MS-B86bl predicts that WHf3O8 (Immm) (remark: doubtful: it includes the strain energy of another functional's geometry) has an enthalpy of formation of -2.82 eV atom⁻¹. SevenNet-0 (machine-learned potential) predicts that Al3N2P (P3m1) (+4.5% shear strain between [0001] and [11-20]) (remark: without LO-TO splitting) has a highest-frequency Γ mode without LO–TO splitting of 718 cm^-1. DFT (LDA) gives SnCd2Zn3Te6 (P3m1) a direction-averaged hole mass m_h (harmonic mean) of 0.535 m_0. EAM (force field) gives NiPtCo2 (I4/mmm) a modulus of rigidity (Hill average) of 57.86 GPa, a Young's modulus (Voigt–Reuss–Hill average) of 158.0 GPa, an elastic constant C11 of 232.3 GPa, an elastic constant C12 of 174.4 GPa, an elastic constant C13 of 177.4 GPa and an elastic constant C33 of 241.9 GPa.